Formula & Symmetry & Functional & Result \\
\hline
KTlWS4 (potassium thallium tungsten sulfide) & P2_1/m & r2SCAN+rVV10 & potassium 3p occupation number per atom 6.0; occupied K 3p band center relative to the valence band maximum -12.72 eV; thallium 6s occupation number per atom 1.9; occupied Tl 6s band center relative to the valence band maximum -3.69 eV; thallium 6p occupation number per atom 0.8; tungsten 5d occupation number per atom 4.6 \\
Sr2Ni3IrSb4 (strontium nickel iridium antimonide) & P-4m2 & DFT-r2SCAN & antimony 5p occupation number per atom 3.8; occupied Sb 5p band centre relative to EF -3.73 eV \\
BaAuN (barium gold nitride) & C2/m & r2SCAN+rVV10 & barium 5p occupation number per atom 6.0; occupied Ba 5p band centre relative to EF -13.90 eV; gold 5d occupation number per atom 9.8; occupied Au 5d band centre relative to EF -4.42 eV; nitrogen 2p occupation number per atom 3.6; occupied N 2p band centre relative to EF -5.75 eV \\
Ag-Au-Ga compound AgAu7Ga2 & I4/mmm & DFT-r2SCAN & silver 4d occupation number per atom 9.9; occupied Ag 4d band centre relative to EF -4.47 eV; gold 5d occupation number per atom 9.7; occupied Au 5d band centre relative to EF -4.61 eV; gallium 4s occupation number per atom 1.3; occupied Ga 4s band centre relative to EF -7.33 eV \\
TiNbSi (titanium niobium silicide) & P-62m & DFT-r2SCAN & titanium 3d occupation number per atom 2.9; occupied Ti 3d band centre relative to EF -2.13 eV; niobium 4d occupation number per atom 4.4; occupied Nb 4d band centre relative to EF -2.37 eV; silicon 3p occupation number per atom 3.0; occupied Si 3p band centre relative to EF -3.53 eV \\
ErCuGe & P63mc & DFT-r2SCAN & erbium 5d occupation number per atom 2.2; occupied Er 5d band centre relative to EF -3.17 eV; copper 3d occupation number per atom 9.7; occupied Cu 3d band centre relative to EF -3.73 eV; germanium 4s occupation number per atom 1.4; occupied Ge 4s band centre relative to EF -9.29 eV \\
Zr-Ta-Sn compound ZrTa6Sn6 & P6/mmm & DFT-r2SCAN & zirconium 4d occupation number per atom 3.0; occupied Zr 4d band centre relative to EF -2.06 eV; tantalum 5d occupation number per atom 4.1; occupied Ta 5d band centre relative to EF -2.58 eV; tin 5s occupation number per atom 1.3; occupied Sn 5s band centre relative to EF -8.27 eV \\
CoNbTe5 (cobalt niobium telluride) & Cmcm & r2SCAN+rVV10 & tellurium 5p occupation number per atom 4.1; occupied Te 5p band centre relative to EF -2.99 eV \\
Na2SrEuF8 & I-4m2 & DFT-r2SCAN & europium 5d occupation number per atom 1.0; occupied Eu 5d band center relative to the valence band maximum -2.33 eV; europium 4f occupation number per atom 5.9; occupied Eu 4f band center relative to the valence band maximum -1.60 eV; fluorine 2p occupation number per atom 5.6; occupied F 2p band center relative to the valence band maximum -1.36 eV \\
Sc-Zr-Sn compound ScZrSn & P4/nmm & DFT-r2SCAN & tin 5p occupation number per atom 3.4; occupied Sn 5p band centre relative to EF -2.31 eV \\
La-Ni-Pd-Al compound La2NiPd3Al4 & P-4m2 & DFT-r2SCAN & palladium 4d occupation number per atom 9.3; occupied Pd 4d band centre relative to EF -3.75 eV; aluminum 3p occupation number per atom 2.1; occupied Al 3p band centre relative to EF -2.64 eV \\
Sr2NiCu3As4 (strontium nickel copper arsenide) & P-4m2 & DFT-r2SCAN & arsenic 4p occupation number per atom 4.1; occupied As 4p band centre relative to EF -3.60 eV \\
Ag-Zn-Ga compound Ag4ZnGa7 & P-3m1 & DFT-r2SCAN & silver 4d occupation number per atom 9.8; occupied Ag 4d band centre relative to EF -5.39 eV; zinc 3d occupation number per atom 10; occupied Zn 3d band centre relative to EF -7.81 eV; gallium 4s occupation number per atom 1.3; occupied Ga 4s band centre relative to EF -5.89 eV \\
Ba2ScGeO6 & Fm-3m & DFT-r2SCAN & germanium 4p occupation number per atom 0.9; occupied Ge 4p band centre relative to EF -3.99 eV; oxygen 2p occupation number per atom 5.1; occupied O 2p band centre relative to EF -1.78 eV \\
NaBi2US6 (sodium bismuth uranium sulfide) & R3 & r2SCAN+rVV10 & sulfur 3p occupation number per atom 4.6; occupied S 3p band center relative to the valence band maximum -2.03 eV \\
ZnNi9O10 (zinc nickel oxide) & P-1 & r2SCAN+U & zinc 3d occupation number per atom 9.9; occupied Zn 3d band center relative to the valence band maximum -4.89 eV; nickel 3d occupation number per atom 8.2; occupied Ni 3d band center relative to the valence band maximum -2.84 eV; oxygen 2p occupation number per atom 5.3; occupied O 2p band center relative to the valence band maximum -3.38 eV \\
TaNbSn4 & I4/mcm & DFT-r2SCAN & tantalum 5d occupation number per atom 4.0; occupied Ta 5d band centre relative to EF -2.01 eV; niobium 4d occupation number per atom 4.5; occupied Nb 4d band centre relative to EF -2.01 eV; tin 5s occupation number per atom 1.4; occupied Sn 5s band centre relative to EF -7.23 eV \\
Fe-Pt compound FePt3 & Cmmm & DFT-r2SCAN & iron 3d occupation number per atom 6.4; occupied Fe 3d band centre relative to EF -3.78 eV; platinum 5d occupation number per atom 9.0; occupied Pt 5d band centre relative to EF -3.73 eV \\
Y-Ga-Al compound Y3Ga9Al2 & Immm & DFT-r2SCAN & aluminum 3p occupation number per atom 2.0; occupied Al 3p band centre relative to EF -4.52 eV \\
La-Ta-Ir compound La2TaIr3 & R-3m & DFT-r2SCAN & lanthanum 5d occupation number per atom 2.3; occupied La 5d band centre relative to EF -2.81 eV; lanthanum 4f occupation number per atom 0.2; occupied La 4f band centre relative to EF -2.04 eV; tantalum 5d occupation number per atom 3.9; occupied Ta 5d band centre relative to EF -2.76 eV \\
KCu2NbSe4 (potassium copper niobium selenide) & Ama2 & r2SCAN+rVV10 & potassium 3p occupation number per atom 6.0; occupied K 3p band center relative to the valence band maximum -14.14 eV; copper 3d occupation number per atom 9.7; occupied Cu 3d band center relative to the valence band maximum -2.31 eV; niobium 4d occupation number per atom 4.2; selenium 4p occupation number per atom 4.6 \\
Y3CoNi & C2/m & DFT-r2SCAN & yttrium 4d occupation number per atom 2.1; occupied Y 4d band centre relative to EF -1.59 eV; cobalt 3d occupation number per atom 7.9; occupied Co 3d band centre relative to EF -1.87 eV; nickel 3d occupation number per atom 8.9; occupied Ni 3d band centre relative to EF -1.86 eV \\
YScB4 & P6/mmm & DFT-r2SCAN & yttrium 4d occupation number per atom 2.0; occupied Y 4d band centre relative to EF -2.84 eV; scandium 3d occupation number per atom 1.8; occupied Sc 3d band centre relative to EF -2.57 eV; boron 2p occupation number per atom 2.5; occupied B 2p band centre relative to EF -3.27 eV \\
Sc-Zn-Ga compound Sc3Zn3Ga & Imm2 & DFT-r2SCAN & scandium 3d occupation number per atom 2.0; occupied Sc 3d band centre relative to EF -1.44 eV; zinc 3d occupation number per atom 9.9; occupied Zn 3d band centre relative to EF -7.31 eV; gallium 4s occupation number per atom 1.4; occupied Ga 4s band centre relative to EF -6.67 eV \\